| compound | symmetry | functional | G_VRH [GPa] | E_VRH [GPa] | VRH Poisson's ratio | empirical-model Hv [GPa] | vL (polycrystal) [km/s] | speed of sound (shear waves, polycrystal) [km/s] |
|---|---|---|---|---|---|---|---|---|
| InBP2 | Pmc21 | PET-OMAD-S (machine-learned potential) | 54.86 | 139.1 | 0.267 | 8.285 | 6.214 | 3.502 |